Simulation summary

Within r2SCAN, Pd_{Al}⁰ in ordered ZrPdCuGa0.5Al0.5 (#115) (periodic cell with 32 atoms) is found to have a mean radial displacement of the defect's first coordination shell (positive outward) of 0.093 angstrom and a maximum displacement of a host atom from its unrelaxed position of 0.253 angstrom.

Within r2SCAN, In_{Mn}⁰ (site 1 of 2) in ordered In0.5Ga0.5MnO3 (#146) (periodic cell with 40 atoms) is found to have a mean radial displacement of the defect's first coordination shell (positive outward) of 0.178 angstrom and a maximum displacement of a host atom from its unrelaxed position of 0.229 angstrom.

Within r2SCAN, Sb_{Ga}⁰ (site 5 of 5) in Ga5 In1 P3 Sb3 (#1) (periodic cell with 24 atoms) is found to have a mean radial displacement of the defect's first coordination shell (positive outward) of 0.218 angstrom and a maximum displacement of a host atom from its unrelaxed position of 0.313 angstrom.

A neutral Nb-on-Ag antisite in Nb2Co3Ag (Ama2) (36-atom cell) was studied in PBEsol, where its mean radial displacement of the defect's first coordination shell (positive outward) equals -0.007 angstrom and its maximum displacement of a host atom from its unrelaxed position equals 0.186 angstrom.

Va_{Ga}⁰ in ordered Ga0.25Al0.75P (#25) (-0.75% biaxial strain in the (100) plane (cubic {110}), 32-atom supercell) was studied in PBEsol, where its mean radial displacement of the defect's first coordination shell (positive outward) equals -0.136 angstrom and its maximum displacement of a host atom from its unrelaxed position equals 0.163 angstrom.

Within r2SCAN, Sb_{Ca}⁰ in Ca2 In1 Pd4 Sb3 (#115) (periodic cell with 30 atoms) is found to have a mean radial displacement of the defect's first coordination shell (positive outward) of -0.003 angstrom and a maximum displacement of a host atom from its unrelaxed position of 0.190 angstrom.

Within r2SCAN, a neutral Ga vacancy in ZrIn2Ga (I4/mmm) (36-atom cell) is found to have a mean radial displacement of the defect's first coordination shell (positive outward) of -0.018 angstrom and a maximum displacement of a host atom from its unrelaxed position of 0.135 angstrom.

Within r2SCAN, Va_{Ir}⁰ (14-fold site) in Al8 Ir4 V3 (#221) (periodic cell with 30 atoms) (remark: doubtful: the run may have ended in a false, metastable or unconverged electronic or spin state) is found to have a mean radial displacement of the defect's first coordination shell (positive outward) of -0.075 angstrom and a maximum displacement of a host atom from its unrelaxed position of 0.869 angstrom.

Within r2SCAN, Va_{Al}⁰ (site 3 of 3) in Ag1 Al6 (#166) (periodic cell with 28 atoms) is found to have a mean radial displacement of the defect's first coordination shell (positive outward) of -0.022 angstrom and a maximum displacement of a host atom from its unrelaxed position of 0.089 angstrom.

A neutral As-on-In antisite (site 3 of 3) in In3Ga3As2Sb4 (P3m1) (36-atom cell) was studied in r2SCAN, where its mean radial displacement of the defect's first coordination shell (positive outward) equals -0.010 angstrom and its maximum displacement of a host atom from its unrelaxed position equals 0.058 angstrom.

Va_{Ga}⁰ in Al1 Ca1 Ga1 Ir1 (#160) (periodic cell with 52 atoms) was studied in r2SCAN, where its mean radial displacement of the defect's first coordination shell (positive outward) equals -0.032 angstrom and its maximum displacement of a host atom from its unrelaxed position equals 0.174 angstrom.

Within r2SCAN, Va_{C}⁰ (site 2 of 2) in C2 Ge3 (#44) (periodic cell with 30 atoms) is found to have a mean radial displacement of the defect's first coordination shell (positive outward) of -0.140 angstrom and a maximum displacement of a host atom from its unrelaxed position of 0.596 angstrom.